DFT results

At the DFT (PBEsol) level, Ni2Pt7 (P-31m) (ferromagnetic (11-20) sheets with alternating magnetization) shows a net magnetic moment μ of 0.00 μ_B/atom.